Simulation summary

compound	space group	functional	compression modulus [GPa]
C₁₅H₁₅Br₂Cu₂N₃O₃	P1̄	r2SCAN+rVV10	16